At the LAK on r2SCAN geometries level, a Zn atom (neighbours O at 1.95, 1.98, 1.99 and 2.07 Å; nearest metal Zn at 2.81 Å; 2.43 Å from the defect) at interstitial H (charge +1; as a hydroxyl; nearest metals Zn at 2.4 Å, Zn at 2.4 Å, Zn at 2.6 Å, In at 2.6 Å and In at 2.9 Å) in amorphous In-Zn oxide (In:Zn = 1:3) (remark: such values missed their lab check; a learned potential made the glass; the sign means little, as η is near 1) shows a quadrupole coupling C_Q of ⁶⁷Zn of 24.5 MHz and a field-gradient asymmetry η of 0.87.
According to HSE06 on r2SCAN geometries, a Zn atom (bonded to 4 O; 3.63 Å from the defect) at an O vacancy (charge 0; the missing O was bonded to 3 In; nearest metals In at 2.1 Å, In at 2.2 Å, In at 2.8 Å, In at 3.6 Å and In at 3.6 Å) in amorphous InGaZnO_x (In/Ga/Zn molar ratio 10/1/1) (remark: such values missed their lab check; a learned potential made the glass; it may ionize in a larger cell; includes a lasting rearrangement of the glass) has a quadrupole coupling C_Q of ⁶⁷Zn of 26.7 MHz.
At the HSE06 on r2SCAN geometries level, a Zn atom (bonded to 5 O; to 6 O without the defect; 3.14 Å from the defect) at interstitial H (charge -1; as a hydroxyl; nearest metals Ga at 2.3 Å, Ga at 2.4 Å, Ga at 2.6 Å, Ga at 2.7 Å and Zn at 3.1 Å) in amorphous Ga-Zn oxide (Ga:Zn = 5:1) (remark: such values missed their lab check; a learned potential made the glass; metals trap two of the electrons) shows a quadrupole coupling C_Q of ⁶⁷Zn of -13.3 MHz.
At the r2SCAN level, a Zn atom (bonded to 5 O at 1.86 to 2.35 Å) in amorphous Ga-Zn oxide (Ga:Zn = 1:1) (defect-free, quenched sample 8) (remark: such values missed their lab check; a learned potential made the glass) shows a quadrupole coupling C_Q of ⁶⁷Zn of -31.9 MHz and a field-gradient asymmetry η of 0.84.